Computed values

According to a calculation of effective masses (r2SCAN on HSE06's structure, without spin-orbit coupling), IrSbS (Pca21) has a magnitude of the exchange splitting of the valence band edge of 0.00 eV. According to a calculation of effective masses (r2SCAN on HSE06's structure, without spin-orbit coupling), Ga2GeS (I-42d) has a magnitude of the exchange splitting of the valence band edge of 0.00 eV. According to a calculation of effective masses (r2SCAN on HSE06's structure, without spin-orbit coupling), chalcopyrite CdSiAs2 (I-42d) has a magnitude of the exchange splitting of the valence band edge of 0.00 eV. According to a calculation of effective masses (r2SCAN on HSE06's structure, without spin-orbit coupling), Er2Ge2O7 (erbium digermanate) (Fd-3m) has a magnitude of the exchange splitting of the valence band edge of 0.00 eV.